First-principles data

GaTa2C MAX phase [P6_3/mmc, hexagonal], In_Ga defect, 1-in-8 replacement | N12 | density of states within about 0.4 eV of the Fermi level 0.353 states/eV per atom
Li2PtO3 (lithium platinate) [C2/m, monoclinic] | OFR2 (remark: doubtful: it includes the strain energy of another functional's geometry) | formation energy -1.42 eV per atom
ZnAu2Hf, (110)-oriented film, thickness of about 9 Å, with substitution of the outermost Hf by Sc | hybrid DFT (HSE06) | work function 3.99 eV
Tb2O2Te (terbium oxide telluride) [I4/mmm, tetragonal], (101)-oriented surface, 3.7-Å-thick slab | HSE03 (remark: doubtful: this k-mesh is coarse for a metal) | electron affinity 1.56 eV
Cd2ZnPbSSe3 [Pm, monoclinic] | hybrid DFT (HSE06) (remark: doubtful: the cell and its end members may not have kept one structure) | energy of mixing from PbCd3SSe3 and PbZn3SSe3 in the Pmm2 structure 0.112 meV/atom
Cu2AlBS4 [I-4], (100) surface, 12.7 Å film | DFT (r2SCAN) (remark: doubtful: the cells may differ in a second way, such as a distortion that only some of them made, so their differences needn't come from the stated change) | ionization potential 5.96 eV
IrBaNaH6 [F-43m, cubic], Ni_Ir defect, 1-in-4 replacement | DFT-PBEsol (remark: doubtful: the moment doesn't fit the electron count, so bands are partly filled on this k-mesh) | net spin moment of the cell 0.850 μB | largest spin moment on one atom 0.252 μB
B2NP [Pmn2_1, orthorhombic] | HISS | calculated band gap 1.50 eV